Computed values

Crystal, Symmetry, System, Functional, Remark, Result
Pt₂S₃Se₃Ti, Cm, "neutral Se_Pt (next to 3 S and 3 Se), 27-atom cell, from the pure elements", LDA, doubtful: it includes the strain energy of another functional's geometry, formation energy 1.56 eV
IrSrTi(100), P4/nmm, 10.7 Å film, LDA, -, density of states within about 0.2 eV of the Fermi level 1.167 states/eV per atom
CuLa₄Pt₃, Pmm2, "neutral V_Pt (site 1 of 3), 32-atom cell, from the pure elements", PBEsol, -, formation energy 2.23 eV
ordered Sr₀.₂Ca₀.₈S(010), C2/m, 8.1 Å film, HSE06, -, surface energy 0.92 J/m²
Al₂NbNi₈Rh, P4/mmm, "Fe_Rh, 1 in 4", PBEsol, -, density of states within about 0.4 eV of the Fermi level 0.899 states/eV per atom; spin polarisation near the Fermi level -10.68 %; net spin moment of the cell 3.543 μB; largest spin moment on one atom 1.138 μB
CsNaZnS2, C2/c, "(001) surface, 8.2 Å film", PBEsol, -, surface energy 0.35 J/m²
Sc₂Y, P3̄m1, "Hf_Y, 1 in 9", BEEF-vdW, -, density of states within about 0.4 eV of the Fermi level 1.766 states/eV per atom
CaS2C2O6F6, R-3, "sheet, 2 layers", LDA, -, electron effective mass 0.73 electron masses